Computed values

[r2SCAN] Hf2CrIr [P4/mmm, No. 123]: μ0M = 0.19 T, spin polarization of the density of states at the Fermi level = -62 %
[r2SCAN+SOC] SnGeSe3 [P2_1/c, No. 14]: Eg (r2SCAN+SOC) = 1.06 eV